Simulation summary

Q: What does hybrid DFT (HSE06) give for MgNiO2 (space group P4/nmm, No. 129)?
A: The phonon mean free path at 50% cumulative lattice thermal conductivity at 300 K (BTE, HSE06) is 120.8 nm and the four-phonon scattering fraction for heat-carrying phonons at 300 K (BTE, HSE06) is 6.1 %.

Q: What does r2SCAN+rVV10 give for LiBaN (space group Pca21)?
A: The cell volume per atom is 18.2 Å3/atom.

Q: What does r2SCAN, from the optical spectrum give for Ac2O2Te5 (space group Cmcm, No. 63)?
A: The ω_p,intra is 6.88 eV.

Task: estimate the DFT (r2SCAN) result for Cs2Cu3SnF12 (space group P21/c, No. 14).
Answer: minimum zone-centre optical phonon frequency over the two magnetic orderings 28 1/cm and zone-center phonon frequency shift due to spin-phonon coupling 13 1/cm

Q: What does DFT (r2SCAN) give for the (10-10) surface of VW4 (space group R-3m, No. 166)?
A: The surface energy per unit area is 3.75 J/m².

Q: What does DFT (r2SCAN) give for the (331) surface of LiNiAl2 (space group Fm-3m) (no spin)?
A: The surface energy per unit area is 1.41 J/m².

Task: estimate the DFT (r2SCAN) result for Zn19Ta14Te18S4 (space group P-4m2).
Answer: theoretical density 7.24 g cm⁻³, energy relative to the most stable decomposition products 85 meV per atom, E_coh per atom 3.92 eV/atom and density of states at the Fermi energy 0.19 per eV per atom

Task: estimate the full matrix elements in PBEsol, on HSE06's bands result for ZrPtSn (space group F-43m) (carriers: holes).
Answer: μ_p (full-matrix-element calculation) 140 cm2/V·s

Q: What does r2SCAN+rVV10 give for 3R-InSe?
A: The theoretical density is 5.47 g cm⁻³, the energy relative to the most stable decomposition products is -42 meV per atom and the E_coh per atom is 3.33 eV/atom.
Experiment gives it a density of 5.53 g/cm³ (rhombohedral).

Task: estimate the Boltzmann equation in r2SCAN, with Ti's mass set to 54.9 result for TiGe2O6 (space group P42/mnm, No. 136) (temperature: 300, grain: 20, mass of: Ti, mass: 54.9).
Answer: relative coherence contribution to the lattice thermal conductivity at 300 K (BTE, r2SCAN, one element's mass changed) 4.88 %, Γ_4ph/Γ_total of heat-carrying phonons at 300 K (r2SCAN, BTE, mass of one element changed) 4.1 %, phonon MFP at 50% κ_L accumulation at 300 K from the r2SCAN BTE with the atomic mass of one element modified 46.6 nm, κ_L along a at 300 K (BTE, r2SCAN, one element's mass modified) 15.95 W m-1 K-1, r2SCAN lattice thermal conductivity κ_lat in the b direction at 300 K from the Boltzmann transport equation with one element's mass altered 15.95 W m-1 K-1 and c-axis lattice thermal conductivity at 300 K from the Boltzmann transport equation in r2SCAN with the atomic mass of one element altered 20.51 W m-1 K-1

Q: What does DFT (r2SCAN) give for Cu3As (space group I-43d, No. 220)?
A: The theoretical density is 8.05 g cm⁻³, the energy relative to the most stable decomposition products is 7 meV per atom, the E_coh per atom is 3.63 eV/atom and the density of states at the Fermi energy is 0.20 per eV per atom.
As measured, it has a density of 7.7 g/cm³ (domeykite (α), cubic).

Q: What does DFT (r2SCAN) give for PmPd6H (space group R-3, No. 148) (remark: 4f moments left out)?
A: The net magnetization is 0.00 Bohr magnetons per atom.